crystal & space group & case & theory & remark & result \\
\hline
monoclinic InPt₂Ca₂(100) surface & C2/c, monoclinic & thickness t = 9.7 Å & DFT-HSE06 & - & calculated band gap 0.00 eV \\
rhombohedral GaMn₃Hf₂ & R3̄m, rhombohedral & neutral Mn-on-Ga antisite defect (Mn_Ga), 24 atoms/cell & HSEsol & - & DOS within ~0.4 eV of E_F 0.543 states/eV per atom; spin polarization ratio near the Fermi energy -24.52 %; largest on-site spin moment 3.344 Bohr magnetons \\
monoclinic PbGe₃STe₂Se & Cm, monoclinic & - & DFT (LDA) & doubtful: the cell and its end members may not have kept one structure & energy relative to the composition-weighted average of PbGe₃SSe₃ and PbGe₃STe₃ in their Cm forms 6.599 meV/atom \\
LaVN2 & P3121 & (10-10) surface, 6.4 Å film & DFT-PBEsol & - & electron work function 3.44 eV \\
orthorhombic Mo₂V & Cmcm, orthorhombic & - & HISS & - & DOS within ~0.4 eV of E_F 0.470 states/eV per atom \\
monoclinic RuCs₄O₄(010) surface & C2/m, monoclinic & thickness t = 13.2 Å & DFT (LDA) & - & largest on-site spin moment 1.253 Bohr magnetons \\
MgBiS2Br & - & (100) film, about 13 Å thick (on the ordered crystal's own axes) & DFT-HSE06 & - & CBM depth below vacuum 3.64 eV \\
TiBi2FeO6 & R3 & - & r²SCAN0 & - & calculated max. energy gap near E_F 3.216 eV; calculated energy of the lowest unoccupied state relative to the highest occupied state 3.216 eV; largest on-site spin moment 3.587 Bohr magnetons \\
monoclinic FeMn₃B₄ & Pm, monoclinic & - & DFT-HSE06 & - & DOS within ~0.4 eV of E_F 0.249 states/eV per atom; spin polarization ratio near the Fermi energy -15.43 %; largest on-site spin moment 3.268 Bohr magnetons \\
tetragonal Al₅CoNb & P4/mmm, tetragonal & Fe-on-Co substitution (Fe_Co), substitution level 1/4 & DFT-r2SCAN & - & DOS within ~0.4 eV of E_F 0.445 states/eV per atom \\
orthorhombic ordered GaP₀.₂As₀.₆Sb₀.₂ & Imm2, orthorhombic & - & r²SCAN+D3(BJ) & doubtful: it includes the strain energy of another functional's geometry & formation energy per atom -0.38 eV per atom \\
rhombohedral ordered Sn₀.₅Ge₀.₅Se₀.₅Te₀.₅(010) surface & R3m, rhombohedral & thickness t = 4.2 Å & DFT-r2SCAN & - & CBM depth below vacuum 3.84 eV \\
GaAlAsSb & Pmm2 & (100) surface, 14.6 Å film & MACE-MPA-0 (machine-learned potential) & - & γ_surf 0.51 J/m² \\
cubic tribarium silicate (Ba₃SiO₅) & P4̄3m, cubic & - & DFT-PBEsol & - & median optical transition energy 9.018 eV \\
tetragonal TlCo₂Se₂(101) surface & I4/mmm, tetragonal & thickness t = 3.6 Å & PBEsol+DMFT & - & largest persistent d-electron local moment in the paramagnet 0.719 Bohr magnetons; largest unscreened (instantaneous) d-shell local moment 1.598 Bohr magnetons; quasiparticle mass renormalization 2.008 \\
trigonal ordered Hf₀.₈Zr₀.₂S₁.₈Te₀.₂ & P3m1, trigonal & neutral missing S atom (v_S) (site 8 of 9), 45-site supercell, all Δμ = 0 relative to the elemental phases & optB88-vdW & doubtful: it includes the strain energy of another functional's geometry & ΔE_f 3.86 eV \\
hexagonal AlZnCuY₃Mg₃ & P6̄, hexagonal & - & DFT (LDA) & - & DOS within ~0.4 eV of E_F 0.712 states/eV per atom \\
Hf4TaNb3N8 & Pm & neutral Hf vacancy (site 2 of 4), 32-atom cell, from the pure elements & WC & doubtful: it includes the strain energy of another functional's geometry & ΔE_f 3.99 eV \\
rhombohedral GaNiO₃ & R3̄, rhombohedral & - & PET-OMat-S (machine-learned potential) & - & cell volume per atom 9.8 Å^3/atom \\
Ni2AlP & P21/c & (010) surface, 13.6 Å film & DFT-HSE06 & - & DOS within ~0.2 eV of E_F 0.264 states/eV per atom \\
CsRbPdSe2 & Imm2 & (100) surface, 11.5 Å film & DFT-HSE06 & - & calculated band gap 0.55 eV \\
tetragonal AlPt₆Mg & P4/mmm, tetragonal & - & r²SCAN+rVV10 & - & DOS within ~0.4 eV of E_F 0.645 states/eV per atom \\
rhombohedral BiSbTe₃ & R3m, rhombohedral & 2D form, 2 monolayers & PET-OMAD-S+D3(BJ) (machine-learned potential) & - & energy of cleavage 0.77 J/m² \\
Pt3TeS4Se & - & I substituting for S (site 1 of 2) in a sheet, 1 in 16 & DFT (LDA) & doubtful & electron work function 4.54 eV \\